{"formula": "the reaction Si2H6* → 2 SiH3* on Mo(110) precovered with 5.3 Cl per nm²", "case": "1.12 nm² cell", "xc": "optB88-vdW//rev-vdW-DF2", "remark": "the same calculation in rev-vdW-DF2 missed its lab check on clean surfaces' barriers; an adsorbate has partly split; it may split as it lands; the layer rearranges into a higher form than its reference, and a lower one may exist", "activation barrier from the adsorbed reactant [eV]": 0.42}
{"formula": "the reaction RuO(chd)* → Ru(chd)* + O* on Ru(10-15)", "case": "chd: 1,3-cyclohexadiene", "xc": "RPBE//rev-vdW-DF2", "activation barrier from the adsorbed reactant [eV]": 0.57}
{"formula": "CHCHCH* → C2H2* + CH* reaction on silicon-terminated PtSi(011) (axes b < a < c)", "xc": "rev-vdW-DF2", "remark": "this method missed its lab check; the surface itself rearranges", "activation barrier from the adsorbed reactant [eV]": 2.50}
{"formula": "the reaction AlH2(hfac)* → AlH2* + hfac* on Rh(111)", "case": "hfac: hexafluoroacetylacetonate", "xc": "optB88-vdW//rev-vdW-DF2", "remark": "the same calculation in rev-vdW-DF2 missed its lab check; only an estimate, as no saddle converged", "activation barrier from the adsorbed reactant [eV]": 1.04, "energy of the transition state relative to the gas-phase reactant [eV]": -1.95}
{"formula": "reaction Mo((CH3)3CN)2(N(CH3)2)2(NH2)* → Mo((CH3)3CN)2(HN(CH3)2)(N(CH3)2)(NH)* on Mo/N-terminated β-Mo2N(001)", "xc": "r2SCAN+rVV10//rev-vdW-DF2", "remark": "the same calculation in rev-vdW-DF2 missed its lab check; the program warned about an electronic state; a much lower path may exist", "activation barrier from the adsorbed reactant [eV]": 2.40}
{"formula": "the reaction B2* → 2 B* on Al/Sc-terminated Al3Sc(111)", "xc": "RPBE//rev-vdW-DF2", "remark": "the surface itself rearranges; an adsorbed atom has sunk below the surface; the saddle has no imaginary mode on a rigid slab", "activation barrier from the adsorbed reactant [eV]": 2.79}